First-principles data

formula & space group & case & method & remark & result \\
\hline
monoclinic NaTmS₂O₈(010) slab & P2₁/m & 3.4 Å film & PBEsol & - & largest local spin magnetic moment μ_spin 1.730 Bohr magnetons \\
orthorhombic La₃IrAu & Cmcm & - & PBEsol & - & lowest zone-centre optic mode frequency (negative when imaginary) 26.25 1/cm \\
orthorhombic Co₄AsSb₃ & Pmm2 & Asᵢ[0], 32-atom cell, from the pure elements & rVV10 & doubtful: it includes the strain energy of another functional's geometry & formation energy E_f 4.31 eV \\
monoclinic HfSi & C2/c & - & r2SCAN & - & θ_D from the mean sound velocity 408.9 K \\